DFT results

Hf15Ge16(110) slab (space group #8) by the study of adsorption in HSE06 (starting from r2SCAN's structures) -> HSE06 adsorption energy of N -0.94 eV